(NH4)2Zn(H2P2O7)2·2H2O (No. 2) by r2SCAN+rVV10 => calculated band gap 5.73 eV
SnZn2 (No. 63) by r²SCAN => unscreened plasma energy of free electrons 8.50 eV, least unscreened plasma energy over polarisations 7.88 eV, lowest plasmon 13.04 eV, plasmonic quality −ε1/ε2 at 633 nm 1.2, sunlight absorbed by an opaque piece 17 %, daylight through a 10 nm film 10 %
NbCu3 (Pmmn) by r²SCAN => nearest neighbours (Cu–Cu) 2.52 Å, nearest neighbours (Nb–Cu) 2.59 Å
Ag2La (No. 74) by r²SCAN => interband ε2 (0.5 eV) 93, interband ε2 (0.75 eV) 47, interband ε2 (1 eV) 43, interband ε2 (1.25 eV) 34, interband ε2 (1.5 eV) 19, interband ε2 (2 eV) 9.1
Al3Cu2Mg9Si7 (No. 174) by r²SCAN => interband ε2 (3 eV) 33, interband ε2 (5 eV) 6.3
KCu(SO4)2 (C2/m) by r²SCAN => energy of formation -1.39 eV/atom
Ir2NiRh (No. 12) by r²SCAN => interband ε2 (3 eV) 17, interband ε2 (5 eV) 5.5
Zr3InN (P4/mbm) by r²SCAN => colour CIELAB (L*) 78, colour CIELAB (a*) -1, colour CIELAB (b*) 3, colour CIELAB (C*) 3
CuO6Sr2Ta (No. 12) by r²SCAN => mean electron mass 0.69 m_e
ScHf2Ga9 (P4/mmm) by r²SCAN => plasma frequency 6.30 eV, rms Fermi velocity 9.14 ×10⁵ m/s, resistivity times mean free path 12.5 ×10⁻¹⁶ Ω m², lowest plasma frequency 6.27 eV, highest plasma frequency 6.34 eV, resistivity times mean free path along best axis 12.3 ×10⁻¹⁶ Ω m²
CoIrTe6 (No. 148) by r²SCAN (remark: elastically unstable) => elastic constant (C11) 122 GPa, elastic constant (C12) 48.8 GPa, elastic constant (C13) 50.0 GPa, elastic constant (C33) 118 GPa, elastic constant (C44) -1.8 GPa, elastic constant (C14) 19.3 GPa
Pd3Sn2Sr (No. 191) by r²SCAN => quadrupole coupling size (Pd) 37.8 MHz, highest NQR line (Pd) 11.1 MHz, field gradient Vzz (Sn) -15.3 ×10²¹ V/m², field gradient's asymmetry (Sn) 0.00
CuS4SbTl2 (No. 82) by r2SCAN+rVV10 shifted to the HSE06 gap => refractive index at 589 nm (across c) 3.76, refractive index at 589 nm (along c) 3.52
C2PSiZr4 (No. 187) by r²SCAN => width of hyperbolic range 0.06 eV, mean interband ε2 from 800 to 2500 nm 27
MnV3Sb2(PO4)6 (P1) by r2SCAN+U => mean Bader basin volume (Mn) 10.2 Å³, mean Bader basin volume (V) 7.6 Å³, mean Bader basin volume (Sb) 20.7 Å³, mean Bader basin volume (P) 2.9 Å³, mean Bader basin volume (O) 15.8 Å³
AuCa2Ga4Pd3 (No. 115) by r²SCAN => states at the Fermi level 0.50 per eV per atom